DFT results

| Compound | Case | Functional | Remark | Result |
|---|---|---|---|---|
| amorphous SiO2 surface bearing 4.1 OH groups per nm² | reaction O-H* + Ru(tmm)(CO)3 → O-Ru(CO)3(tmm·H)* (Ru(tmm)(CO)3 = tricarbonyl(trimethylenemethane)ruthenium) at a full inhibitor layer of (dimethylamino)dimethyl(3,3,3-trifluoropropyl)silane (bound by SiMe2(C2H4CF3)(NMe2) + H* → SiC5H10F3* + C2H7N; 2.1 per nm²), 1.45 nm² cell, gas at 10 Pa | transition-state theory on HSE06-D3(BJ)//r2SCAN+rVV10 | not checked against measurements; from a constrained structure, not a true saddle; one patch of a glass that a learned potential made; the product can fall back, so it assumes a further step that takes 1 s; the slab has a lower form; with estimated vibrations | log10 of the site-normalized net reaction rate in s⁻¹ at 150 °C, with competing channels neglected -18.2; log10 of the site-normalized net reaction rate in s⁻¹ at 250 °C, with competing channels neglected -17.5; log10 of the site-normalized net reaction rate in s⁻¹ at 350 °C, with competing channels neglected -16.9 |
| pristine TiN(100) | reaction Ru(cymene)(chd) → Ru(cymene)* + chd* (Ru(cymene)(chd) = (1,3-cyclohexadiene)(p-cymene)ruthenium) at a full inhibitor layer of aniline (bound by aniline → C6H6N* + ½ H2; 4.5 per nm²), 1.78 nm² cell | rev-vdW-DF2//r2SCAN+rVV10 | not checked against measurements; a surface atom is drawn up, over an unknown barrier; from a constrained structure, not a true saddle | saddle-point energy relative to the isolated reactants 5.68 eV; activation energy from the adsorbed state 6.23 eV |
| clean Ru(0001) | bis(ethylcyclopentadienyl)ruthenium adsorbed on a full inhibitor layer of p-toluidine (bound by toluidine → C7H8N* + ½ H2; 1.9 per nm²), 1.57 nm² cell, gas at 10 Pa | transition-state theory on optB88-vdW//r2SCAN+rVV10 | not checked against measurements; with estimated vibrations | common logarithm of the fraction of sites occupied by the intact molecule at equilibrium at 250 °C, disregarding reactions -5.4 |
| amorphous Si3N4 with 4.3 NH2 and 4.3 NH per nm² | reaction N-H* + Ru(EtCp)2 → N-Ru(EtCp)* + EtCpH (Ru(EtCp)2 = bis(ethylcyclopentadienyl)ruthenium) at a full inhibitor layer of octylphosphonic acid (bound by OctPO3H2 + NH2* → PC8H18O3* + NH3; 4.3 per nm²), 1.16 nm² cell, gas at 10 Pa | transition-state theory on r2SCAN+rVV10 | not checked against measurements; from a constrained structure, not a true saddle; its edge-sharing tetrahedra may be unusually reactive; one patch of a glass that a learned potential made; other bonds change too; the slab has a lower form; with estimated vibrations | log10 of the forward prefactor in s⁻¹ at 250 °C, with the adsorbed state as the initial state 12.9; common logarithm of the forward reaction rate coefficient (per second, from the adsorbed state) at 250 °C -63.6 |
| clean Cu(110) | MoCl5 adsorbed on a full inhibitor layer of aniline (bound by aniline → C6H6N* + ½ H2; 3.7 per nm²), less one molecule per cell,, 1.08 nm² cell | rev-vdW-DF2//r2SCAN+rVV10 | not checked against measurements | energy of molecular adsorption, with negative values meaning bound -2.99 eV |
| pristine C54-TiSi2(001) | H2O adsorbed on a full inhibitor layer of butylphosphonic acid (bound by BuPO3H2 → PC4H10O3* + H*; 3.8 per nm²), 1.57 nm² cell | RPBE//r2SCAN+rVV10 | r2SCAN+rVV10 missed its lab check on layers' densities and losses; includes a rearrangement of the surface; the slab has a lower form | energy of molecular adsorption, with negative values meaning bound 0.20 eV |
| 4H-SiC(0001), with one H on each top Si atom | reaction Si-H* + Ru(PhEt)(Et-chd) → Si-Ru(PhEt)(Et-chd·H)* (Ru(PhEt)(Et-chd) = (1-ethyl-1,4-cyclohexadiene)(ethylbenzene)ruthenium), 0.98 nm² cell, gas at 10 Pa | transition-state theory on rev-vdW-DF2//r2SCAN+rVV10 | this method missed its lab check on sticking probabilities; a lower path may exist; crowded by its periodic images; its electronic state is in doubt; on the hexagonally stacked one of this polytype's two terraces; the path was followed in a higher electronic state; the product can fall back, so it assumes a further step that takes 1 s; the saddle may be that of another motion; with estimated vibrations | log10 of the site-normalized net reaction rate in s⁻¹ at 150 °C, with competing channels neglected -28.8; log10 of the site-normalized net reaction rate in s⁻¹ at 250 °C, with competing channels neglected -23.4; log10 of the site-normalized net reaction rate in s⁻¹ at 350 °C, with competing channels neglected -19.6; log10 of the site-normalized net reaction rate in s⁻¹ at 450 °C, with competing channels neglected -17.7 |
| clean Mo(110) | reaction [C5H14NSi]* + InCp → C5H5* + [C5H14NSi]In* (InCp = (cyclopentadienyl)indium) at a full inhibitor layer of (dimethylamino)trimethylsilane (bound by SiMe3(NMe2) → SiC5H14N* + ½ H2; 2.0 per nm²), 1.54 nm² cell, gas at 10 Pa | transition-state theory on optB88-vdW//r2SCAN+rVV10 | not checked against measurements; from a constrained structure, not a true saddle; the final products' energy is unknown; with estimated vibrations | log10 of the site-normalized net reaction rate in s⁻¹ at 150 °C, with competing channels neglected -7.8; log10 of the site-normalized net reaction rate in s⁻¹ at 250 °C, with competing channels neglected -6.4; log10 of the site-normalized net reaction rate in s⁻¹ at 350 °C, with competing channels neglected -5.4 |
| amorphous MoO3 slab with a surface OH density of 4.1 per nm², modeling the native oxide on molybdenum | reaction O-H* + Hf(NMe2)4 → O-Hf(NMe2)3* + HNMe2 (Hf(NMe2)4 = tetrakis(dimethylamido)hafnium) at a full inhibitor layer of bis(dimethylamino)dimethylsilane (bound by SiMe2(NMe2)2 + H* → SiC4H12N* + C2H7N; 2.0 per nm²), 1.46 nm² cell, gas at 10 Pa | transition-state theory on r2SCAN+rVV10 | not checked against measurements; from a constrained structure, not a true saddle; one patch of a glass that a learned potential made; the true top may be higher; with estimated vibrations | log10 of the reaction probability per surface collision at 250 °C 0.0 |
| Co(0001) surface with a full monolayer of hydrogen adsorbed at fcc sites | MoCl5 adsorbed, 0.84 nm² cell | transition-state theory on optB88-vdW//r2SCAN+rVV10 | not checked against measurements; a structure isn't fully relaxed; another reaction may be faster; the adsorbed molecule has a nearly broken bond | 150 °C rate constant for desorption as the intact molecule, as log10(k/s⁻¹) 12.6 |
| amorphous TiO2 surface with 4.1 OH groups per nm² after chemisorption of Mo(C6H6)2 as Mo(C6H6)* with elimination of C6H6 | reaction Mo(C6H6)* + H2 → MoH(C6H6)* + H* (with that H on an atom that held the fragment), 1.46 nm² cell | r2SCAN+rVV10 | one patch of a glass that a learned potential made; the precursor's own reaction is doubtful; the reference surface relaxed to a lower form | interatomic distance across the newly formed H–O bond in the relaxed product 0.96 Å; interatomic distance across the newly formed Mo–H bond in the relaxed product 1.72 Å |
| amorphous HfO2 with 6.7 OH per nm² | reaction HfCl4 → HfCl3* + Cl* at a full inhibitor layer of HCOOH (bound by HCOOH + OH* → CHO2* + H2O; 6.7 per nm²), 1.19 nm² cell | rev-vdW-DF2//r2SCAN+rVV10 | not checked against measurements; from a constrained structure, not a true saddle; one patch of a glass that a learned potential made; other bonds change too | saddle-point energy relative to the isolated reactants 0.99 eV; activation energy from the adsorbed state 2.02 eV; change in transition-state energy on inhibition, inhibited minus uninhibited, most favourable site on each surface 2.75 eV |
| wurtzite CoO(0001) with 5.7 bridging OH per nm² (a model of cobalt's native oxide) | reaction Ru(EtCp)2 → C14H17Ru* + H* (by C-H scission, and then H2O leaves to the gas; Ru(EtCp)2 = bis(ethylcyclopentadienyl)ruthenium) at a full inhibitor layer of 3-hexyne (bound by hexyne + H* → C6H11*; 2.8 per nm²), 1.40 nm² cell, gas at 10 Pa | transition-state theory on HSE06-D3(BJ)//r2SCAN+rVV10 | not checked against measurements; from a constrained structure, not a true saddle; the highest top is that of the by-product's leaving; the true top may be higher; with estimated vibrations | Arrhenius activation energy of the reaction from the adsorbed state at 250 °C 2.82 eV; common logarithm of the forward reaction rate coefficient (per second, from the adsorbed state) at 250 °C -14.0; log10 of the reaction probability per surface collision at 250 °C -27.0 |
| bare NiSi(010), in the setting Pnma, whose b is the shortest axis | reaction MoCl5 → MoCl4* + Cl* at a full inhibitor layer of (dimethylamino)trimethylsilane (bound by SiMe3(NMe2) → SiC5H14N* + ½ H2; 0.9 per nm²), 1.13 nm² cell, gas at 10 Pa | transition-state theory on optB88-vdW//r2SCAN+rVV10 | not checked against measurements; an unconfirmed saddle; the slab has a lower form; with estimated vibrations | Arrhenius activation energy of the reaction from the adsorbed state at 400 °C 0.29 eV; common logarithm of the forward reaction rate coefficient (per second, from the adsorbed state) at 400 °C 11.1; log10 of the one-way (forward) rate per site in s⁻¹ at 400 °C, with no reverse reaction 4.1 |
| bare W-terminated (0001) surface of WC | reaction MoO2Cl2 → MoO2Cl* + Cl*, 0.88 nm² cell | optB88-vdW//r2SCAN+rVV10 | not checked against measurements | reaction energy from the separated reactants to the adsorbed products, with the surface annealed -5.09 eV |
| pristine NiAl(110) | reaction BuSH → SH* + C4H9* (BuSH = butanethiol), 0.92 nm² cell, gas at 10 Pa | transition-state theory on r2SCAN+rVV10 | this method missed its lab check on sticking probabilities; with estimated vibrations | log10 of the forward prefactor in s⁻¹ at 250 °C, with the adsorbed state as the initial state 12.9; common logarithm of the forward reaction rate coefficient (per second, from the adsorbed state) at 250 °C 3.3 |
| amorphous WO3 slab with a surface OH density of 4.1 per nm², modeling the native oxide on tungsten | bis(ethylcyclopentadienyl)ruthenium adsorbed on a full inhibitor layer of 3-hexyne (bound by hexyne + H* → C6H11*; 2.7 per nm²), less one molecule per cell,, 1.46 nm² cell, gas at 10 Pa | transition-state theory on optB88-vdW//r2SCAN+rVV10 | not checked against measurements; one patch of a glass that a learned potential made; with estimated vibrations | common logarithm of the fraction of sites occupied by the intact molecule at equilibrium at 250 °C, disregarding reactions -3.2 |
| amorphous Ta2O5 with 4.7 OH per nm², carrying the product of Ru(chd)(CO)3 → Ru(chd)(CO)2* + CO | reaction Ru(chd)(CO)2* + H2 → Ru(chd)(CO)2(H2) (which leaves the surface), 1.27 nm² cell | HSE06-D3(BJ)//r2SCAN+rVV10 | not checked against measurements; one patch of a glass that a learned potential made; the precursor's own reaction is doubtful; the slab has a lower form | reaction energy from the separated reactants to the adsorbed products -0.30 eV; ΔE, separated reactants → separated products 0.87 eV; gaseous product desorption energy 1.17 eV |
| amorphous InGaZnO4 surface bearing 6.9 OH groups per nm² | reaction O-H* + RuO4 → O-RuO3(OH)*, 1.16 nm² cell | optB88-vdW//r2SCAN+rVV10 | not checked against measurements; its electronic state is in doubt; one patch of a glass that a learned potential made; the slab has a lower form | reaction energy from the separated reactants to the adsorbed products -0.04 eV |
| clean W(110) | tetrakis(dimethylamido)hafnium adsorbed on a full inhibitor layer of butyltrihydroxysilane (bound by Si(nBu)(OH)3 → SiC4H11O3* + ½ H2; 5.4 per nm²), 1.48 nm² cell, gas at 10 Pa | transition-state theory on rev-vdW-DF2//r2SCAN+rVV10 | not checked against measurements; with estimated vibrations | common logarithm of the fraction of sites occupied by the intact molecule at equilibrium at 250 °C, disregarding reactions -11.4 |
| disordered RuO2 layer on Ru(0001), with 3.8 OH per nm² (a model of ruthenium's native oxide), carrying the product of O-H* + MoOF4 → O-MoOF3* + HF | reaction MoOF3* + H2 → MoHF3(OH)*, 1.57 nm² cell | rev-vdW-DF2//r2SCAN+rVV10 | not checked against measurements; its electronic state is in doubt; one patch of a glass that a learned potential made | activation energy from the adsorbed state 1.91 eV; saddle-point energy relative to the isolated reactants 1.82 eV; reaction energy from the separated reactants to the adsorbed products 1.01 eV |
| hydroxylated hexagonal La2O3(0001) (10.0 OH/nm²) | reaction [C6H6N]* + Ru(EtCp)2 → EtCp* + [C6H6N]Ru(EtCp) (Ru(EtCp)2 = bis(ethylcyclopentadienyl)ruthenium) at a full inhibitor layer of aniline (bound by aniline + OH* → C6H6N* + H2O; 3.3 per nm²), less one molecule per cell,, 1.20 nm² cell, gas at 10 Pa | transition-state theory on HSE06-D3(BJ)//r2SCAN+rVV10 | not checked against measurements; from a constrained structure, not a true saddle; the constraint may raise the top; the slab has a lower form; the surface has many forms, and lower ones may exist; the true top may be higher; with estimated vibrations | log10 of the site-normalized net reaction rate in s⁻¹ at 150 °C, with competing channels neglected -42.3; log10 of the site-normalized net reaction rate in s⁻¹ at 250 °C, with competing channels neglected -34.5; log10 of the site-normalized net reaction rate in s⁻¹ at 350 °C, with competing channels neglected -29.2 |
| dimerized Ge(100)-(2×1) surface saturated with one H atom per dimer atom | reaction Ge-H* + B2H6 → Ge-B2H5* + H2, 1.28 nm² cell, gas at 10 Pa | transition-state theory on r2SCAN+rVV10 | this method missed its lab check on sticking probabilities; a higher saddle may lie on the way; other bonds change too; the saddle may be that of another motion | Arrhenius activation energy of the reaction from the adsorbed state at 250 °C 1.24 eV; log10 of the forward prefactor in s⁻¹ at 250 °C, with the adsorbed state as the initial state 11.7; common logarithm of the forward reaction rate coefficient (per second, from the adsorbed state) at 250 °C -0.2; log10(k_−1/s⁻¹) for the reverse step at 250 °C -1.6; log10 of the reaction probability per surface collision at 250 °C -13.7 |
| clean Rh(111) | MoO2Cl2 adsorbed on a full inhibitor layer of (dimethylamino)trimethylsilane (bound by SiMe3(NMe2) → SiC5H14N* + ½ H2; 2.0 per nm²), less one molecule per cell,, 0.99 nm² cell | transition-state theory on rev-vdW-DF2//r2SCAN+rVV10 | not checked against measurements; its electronic state is in doubt; r2SCAN+rVV10's magnetism here may be an artefact; with estimated vibrations | Arrhenius activation energy for molecular desorption (400 °C) 2.18 eV; 250 °C rate constant for desorption as the intact molecule, as log10(k/s⁻¹) -4.0; 400 °C rate constant for desorption as the intact molecule, as log10(k/s⁻¹) 0.7; 550 °C rate constant for desorption as the intact molecule, as log10(k/s⁻¹) 3.7 |